{"compound": "Tl on BeTe(110)", "method": "DFT-r2SCAN", "specific interface energy γ_i [J/m²]": 0.19}